Simulation summary

Q: What does r2SCAN+U and HSE06 give for Sr4VMoO8 [C2/m]?
A: The static dielectric constant is 20.0.

Q: What does r2SCAN meta-GGA give for Sc2Co21B6 [Fm-3m]?
A: The slope of ω(P) for the highest-energy phonon is 4.7 cm-1/GPa, the mode Grüneisen parameter of the highest-frequency phonon is 1.74 and the elastic bulk modulus is 207 GPa.

Q: What does HSE06+SOC give for In₂Te₃ [I4₁md]?
A: The 900 K intrinsic carrier concentration is 2.5e+15 per cm³.

Q: What does r2SCAN+rVV10 give for La₃HfSb₅ [P6₃/mcm]?
A: The √⟨u²⟩ per Cartesian component for La at 298 K is 0.090 Å, the √⟨u²⟩ per Cartesian component for Hf at 298 K is 0.079 Å and the √⟨u²⟩ per Cartesian component for Sb at 298 K is 0.087 Å.